Computed values

Bi substituting for Pb (4-fold site) in PbZnSSe (P3m1) (1 in 8) was studied in DFT-HSE06 (remark: doubtful: the step to a band edge, which was taken from another method's bands, may not hold here), where its calculated ε(lowest unoccupied) − ε(highest occupied) equals 0.000 eV. Within B3LYP, the Ta_W defect (next to 3 Se and 3 Te) in W2SeTe3 (P3m1, #156) (Ta doping level: 25%) (remark: doubtful: the moment doesn't fit the electron count, so bands are partly filled on this k-mesh) is found to have a calculated ε(lowest unoccupied) − ε(highest occupied) of 0.000 eV, a total spin magnetic moment of the cell of 0.521 Bohr magnetons and a maximum site-projected spin moment of 0.336 Bohr magnetons. BiSb3Se3Te3 (Cm) was studied in DFT-HSE06, where its calculated ε(lowest unoccupied) − ε(highest occupied) equals 0.153 eV. Within rSCAN, the Cl_Se defect (site 1 of 4) in WMoS2Se2 (P3m1, #156) (Cl doping level: 25%) is found to have a calculated ε(lowest unoccupied) − ε(highest occupied) of 0.000 eV. Within r²SCAN+D4, the Cd_In defect (next to 4 As) in In2Ga3As4Sb (R3m, #160) (Cd doping level: 16.7%) is found to have a calculated ε(lowest unoccupied) − ε(highest occupied) of 0.000 eV. The V_P[0] defect (next to 3 Al and 1 In) in InAl2P3 (indium aluminum phosphide) (P3m1, #156) (calculated in a cell of 24 atoms) was studied in LAK, where its calculated ε(lowest unoccupied) − ε(highest occupied) equals 0.000 eV. Within DFT-PBEsol, the V_Bi[0] defect (site 2 of 2) in NiBi2SnO6 (nickel bismuth tin oxide) (R3, #146) (calculated in a cell of 30 atoms) is found to have a calculated ε(lowest unoccupied) − ε(highest occupied) of 0.000 eV. Within DFT-PBEsol, the V_Al[0] defect (3-fold site) in Al2NP (P3m1, #156) (calculated in a cell of 36 atoms) is found to have a calculated ε(lowest unoccupied) − ε(highest occupied) of 0.000 eV. Within DFT (LDA), the V_Si[0] defect (site 1 of 5) in GeSi7 (Amm2, #38) (calculated in a cell of 32 atoms) is found to have a calculated ε(lowest unoccupied) − ε(highest occupied) of 0.000 eV. Within DFT (LDA), P substituting for S (site 1 of 3) in Mo2S3Se (P3m1) (16.7% P) is found to have a calculated ε(lowest unoccupied) − ε(highest occupied) of 0.000 eV. Within PBEsol+D3(BJ), the Br_Te defect (next to 1 Bi and 2 Sb) in BiSbSeTe2 (C2/m, #12) (Br doping level: 25%) is found to have a calculated ε(lowest unoccupied) − ε(highest occupied) of 0.000 eV. Within DFT-PBEsol, the Bi_Ge defect (site 2 of 3) in GeSi3 (R3, #146) (1 out of 6) is found to have a calculated ε(lowest unoccupied) − ε(highest occupied) of 0.000 eV and a calculated widest gap in the density of states around EF of 0.249 eV. Sr3In6PbAs5 (strontium indium lead arsenide) (P-62m, #189) (mid pair) was studied in DFT-r2SCAN, where its calculated ε(lowest unoccupied) − ε(highest occupied) equals 0.000 eV. Within optB88-vdW, the Ge_Si defect (site 6 of 7) in SnSi5 (tin silicide) (Fmm2, #42) (1 out of 30) (remark: doubtful) is found to have a calculated ε(lowest unoccupied) − ε(highest occupied) of 0.211 eV. Sn substituting for In (site 1 of 7) in In7GaAs8 (Pm) (14.3% Sn) was studied in PBEsol+D3(BJ), where its calculated ε(lowest unoccupied) − ε(highest occupied) equals 0.000 eV. Within RPBE, In substituting for Si in HfPtSi (Pnma) (1 in 8) is found to have a calculated ε(lowest unoccupied) − ε(highest occupied) of 0.000 eV.